First-principles data

Formula	Space group	Functional	Result
KAcSe4	P4/nbm	r2SCAN+rVV10	mean Bader charge (K) 0.82 e; mean Bader charge (Ac) 1.97 e; mean Bader charge (Se) -0.70 e
Ca2Zn5Sn	Cmcm	r2SCAN	mean Bader charge (Ca) 1.38 e; mean Bader charge (Zn) -0.33 e; mean Bader charge (Sn) -1.09 e
PdPtAl2	No. 225	r2SCAN	mean Bader charge (Pd) -1.39 e; mean Bader charge (Pt) -2.68 e; mean Bader charge (Al) 2.03 e
Ca2LaZn2	No. 63	r2SCAN	mean Bader charge (Ca) 1.07 e; mean Bader charge (La) 0.60 e; mean Bader charge (Zn) -1.37 e
Sc5Mg24	No. 217	r2SCAN	mean Bader charge (Sc) 1.05 e
CaScBi2	No. 166	r2SCAN+rVV10	mean Bader charge (Ca) 1.39 e; mean Bader charge (Sc) 1.53 e; mean Bader charge (Bi) -1.46 e
KAu4In6	No. 187	r2SCAN	mean Bader charge (K) 0.77 e; mean Bader charge (Au) -0.95 e; mean Bader charge (In) 0.50 e
Cu2Cd3Cl8	No. 12	r2SCAN+rVV10	mean Bader charge (Cu) 0.63 e; mean Bader charge (Cd) 1.21 e; mean Bader charge (Cl) -0.61 e
TlRu(SO4)2	No. 148	r2SCAN	mean Bader charge (Tl) 0.89 e; mean Bader charge (Ru) 1.73 e; mean Bader charge (S) 4.05 e; mean Bader charge (O) -1.34 e
C4H10CaN2O10	No. 15	r2SCAN+rVV10	mean Bader charge (Ca) 1.66 e; mean Bader charge (C) 0.49 e; mean Bader charge (O) -0.83 e; mean Bader charge (N) 0.88 e; mean Bader charge (H) 0.29 e
C10H5F5Fe	No. 11	r2SCAN+rVV10	mean Bader charge (Fe) 0.78 e; mean Bader charge (C) 0.21 e; mean Bader charge (H) 0.10 e; mean Bader charge (F) -0.68 e
NaYUS4	No. 74	r2SCAN+rVV10	mean Bader charge (Na) 0.86 e; mean Bader charge (Y) 2.04 e; mean Bader charge (U) 2.15 e; mean Bader charge (S) -1.26 e